crystal & system & functional & shortest B–C bond length at the defect [Å] \\
\hline
4H-SiC & boron dopant on a silicon site paired with a carbon self-interstitial, 4H polytype, charge 0, Cs symmetry & HSE06 at r2SCAN's lattice & 1.460 \\